DFT results

| formula | symmetry | case | theory | result | expt. |
|---|---|---|---|---|---|
| AuCa4Ge3 | Pmm2 | - | DFT-r2SCAN | colour CIELAB (L*) 72; colour CIELAB (a*) -1; colour CIELAB (b*) 0.00; colour CIELAB (C*) 1 | - |
| GaInPd2Sc4 | R-3m | - | DFT-r2SCAN | nearest neighbours (Sc–Ga) 2.82 Å; nearest neighbours (Sc–Pd) 2.85 Å; nearest neighbours (Sc–In) 2.96 Å | - |
| plutonium oxychloride | R-3m | - | r2SCAN+rVV10 | energy above hull 63 meV/atom; cohesive energy 5.73 eV/atom; density 7.84 g/cm³; formation energy with spin-orbit coupling -3.073 eV/atom | PuOCl (P4/nmm): formation enthalpy -222.8 kcal/mol, or -3.221 eV/atom (298 K); PuOCl (tetragonal, PbFCl type, P4/nmm): density 8.81 g/cm³ |
| Br4Cs2Hg2Sn | I4/mmm | - | r2SCAN+rVV10 | volume 34.8 Å³ per atom | - |
| BiO6SbSc | P-31c | - | DFT-r2SCAN | field gradient Vzz (O) 10.6 ×10²¹ V/m²; field gradient's asymmetry (O) 0.71; quadrupole coupling size (O) 6.55 MHz; highest NQR line (O) 1.82 MHz | - |
| Fe4RhV | F-43m | - | DFT-r2SCAN | site moments (V) -2.17 μB; site moments (Fe) 2.72 μB; site moments (Rh) 0.73 μB | - |
| LaNiSn | C2/m | Sn-119 Mossbauer data | DFT-r2SCAN | isomer shift against CaSnO3 or SnO2 (Sn) 1.79 mm/s; quadrupole splitting (Sn) -1.14 mm/s; field gradient Vzz (Sn) 13.3 ×10²¹ V/m²; field gradient's asymmetry (Sn) 0.43 | - |
| AgGa7 | Fm-3m | - | DFT-r2SCAN | electrons per atom (filled shells, Ag 4d) 9.7; band centre from the Fermi level (filled shells, Ag 4d) -5.31 eV; electrons per atom (filled shells, Ga 4s) 1.2; band centre from the Fermi level (filled shells, Ga 4s) -5.30 eV; electrons per atom (filled shells, Ga 4p) 1.9; band centre from the Fermi level (filled shells, Ga 4p) -4.43 eV | - |
| CrRh6W | P-6m2 | - | DFT-r2SCAN | nearest neighbours (Cr–Rh) 2.66 Å; nearest neighbours (Rh–Rh) 2.67 Å; nearest neighbours (W–Rh) 2.67 Å | - |
| Sc5Mg2Ir2Pd | P4/mbm | - | DFT-r2SCAN | electrons per atom (filled shells, Sc 3d) 1.9; band centre from the Fermi level (filled shells, Sc 3d) -1.99 eV; electrons per atom (filled shells, Ir 5d) 8.2; band centre from the Fermi level (filled shells, Ir 5d) -2.87 eV; electrons per atom (filled shells, Pd 4d) 9.3; band centre from the Fermi level (filled shells, Pd 4d) -3.53 eV | - |
| InLa2O6Y | P21/c | - | DFT-r2SCAN | elastic constant (C44) 74.4 GPa; elastic constant (C55) 61.4 GPa; elastic constant (C66) 62.2 GPa; elastic constant (C15) -0.4 GPa; elastic constant (C25) 5.5 GPa; elastic constant (C35) -8.4 GPa | - |
| lithium vanadium pyrophosphate | P21 | - | DFT-HSE06 | calculated least direct gap 3.37 eV | - |
| AuHf2Pt2 | P4/mbm | - | DFT-r2SCAN | electrons per atom (filled shells, Hf 5d) 3.0; band centre from the Fermi level (filled shells, Hf 5d) -3.30 eV; electrons per atom (filled shells, Pt 5d) 8.9; band centre from the Fermi level (filled shells, Pt 5d) -4.25 eV; electrons per atom (filled shells, Au 5d) 9.6; band centre from the Fermi level (filled shells, Au 5d) -4.70 eV | - |
| Co3K2O6 | C2 | - | r2SCAN+U | formation energy -1.36 eV per atom | - |
| Cu2O3Ra2 | C2/m | - | DFT-r2SCAN | distance to the next valence band 0.00 eV | - |
| O4Rb2Zn3 | C2/c | - | DFT-r2SCAN | shear modulus 31.0 GPa; Young's modulus 80.1 GPa; Poisson ratio 0.29; density 5.15 g/cm³; hydrostatic bulk modulus 63.4 GPa; universal anisotropy index 0.30 | - |